1. (0001)-oriented 4H-SiC with all top-layer Si atoms capped 1:1 by H, F atom (in ClF, which has no bond to the surface; bonded to Cl) of reacted ClF3 (split into ClF (with no bond to the surface) and 2 × F (on Si)), adsorbed at a surface density of 1.02 × 10¹⁴ per cm²: r2SCAN+rVV10 (remark: other products may be lower) F-Cl bond distance 1.69 Å, height h above the top non-H atom of the adsorbate-free slab 4.8 Å